compound	space group	theory	remark	formation energy per atom [eV atom⁻¹]
SrCaCrReO6	F-43m, cubic	PBE	doubtful	-2.26